Simulation summary

r²SCAN+U predicts that SrMg<sub>2</sub>NiF<sub>8</sub> (Cmmm) has a volume of 13 Å³ per atom.
r2SCAN gives Na<sub>2</sub>BiCrSe<sub>4</sub> (P2/m) a nearest neighbours (Cr–Se) of 2.62 Å, a nearest neighbours (Bi–Se) of 2.90 Å and a nearest neighbours (Na–Se) of 2.90 Å.
r2SCAN predicts that Mg3Zn3Al8 (Immm) has a formation energy of 0.0 eV per atom.
HSE06 gives La<sub>2</sub>BiAsO<sub>6</sub> (Cmc2<sub>1</sub>) a calculated band gap of 3.5 eV.
r²SCAN+U+rVV10 gives Tl<sub>3</sub>Mn<sub>2</sub>Br<sub>2</sub>Cl<sub>5</sub> (I4/mmm) an electron density of states mass of 1.7 m_e, an effective density of conduction states at 300 K of 5.7e+19 per cm³, a distance to the next conduction band of its spin of 0.00 eV, a hole mass of 7.5 m_e, a hole density of states mass of 14 m_e and an effective density of valence states at 300 K of 1.3e+21 per cm³.
r²SCAN+U gives TbCrO<sub>4</sub> (I4<sub>1</sub>/a) a quadrupole coupling size (O) of 3.22 MHz and a highest NQR line (O) of 0.894 MHz.
r2SCAN gives TiMnGa2 (P4/mmm) a mean interband ε2 from 800 to 2500 nm of 27.
r²SCAN+rVV10 shifted to the HSE06 gap predicts that Cs<sub>2</sub>PtI<sub>2</sub>Br<sub>4</sub> (I4/mmm) has a refractive index at long wavelengths of 2.23, an electronic permittivity of 4.98, a refractive index at 589 nm of 2.67, a birefringence at long wavelengths of 0.181, a birefringence at 589 nm of 0.447 and an onset of direct absorption at 1 per μm of 2.14 eV.